- Zn4Mg6AuCu (No. 44): PBEsol (remark: doubtful: the cell and its end members may not have kept one structure) mixing energy relative to AuMg3Zn2 and CuMg3Zn2 in the Amm2 structure 7.245 meV atom⁻¹